Calculated properties

formula, system, functional, remark, total energy minus that of the polar structure [meV per 5-atom cell]
an α-In2Se3-type monolayer of Al2Se2Te (Se-Al-Te-Al-Se from the bottom), "lowest form kept from a search in a 1×2 cell, on the polar form's lattice, space group C2", r²SCAN+rVV10, "not checked against measurements; the gap closes away from the polar form, so it's sensitive to the k-mesh; only roughly relaxed, and may have returned to the polar or another known form", 36.00
an α-In2Se3-type monolayer of Al2SeTe2 (Te-Al-Se-Al-Te from the bottom), "in a form with sixfold metals and the middle anion centred (AbCaB), on the polar form's lattice", GGA-PBEsol, "not checked against measurements; the gap closes away from the polar form, so it's sensitive to the k-mesh", 419.85
GaInS₃ quintuple layer of α-In₂Se₃ type (S-In-S-Ga-S from the top), "AbCaB structure with sixfold metals and centred central anion on the polar form's lattice, measured from the polar form whose fourfold metal lies below", r²SCAN, not checked against measurements, 595.87
an α-In2Se3-type monolayer of In2SSe2 (S-In-Se-In-Se from the bottom), "the polar form is the one with its fourfold metal below, in a form that is polar, but stacked as AbBaC, on the polar form's lattice", r²SCAN+rVV10, not checked against measurements, 3.59